DFT results

Hg2Mg4SeTe5 (space group P3m1) by MACE-MPA-0 (machine-learned potential) -> modulus of rigidity (Hill average) 13.04 GPa, Hill-averaged Young's modulus 34.68 GPa, C11 53.42 GPa, C12 29.21 GPa, C13 20.72 GPa, C33 58.01 GPa
rhombohedral V3MoO6 (space group #146) by hybrid DFT (HSE06) (remark: doubtful) -> largest atomic spin magnetic moment 2.193 Bohr magnetons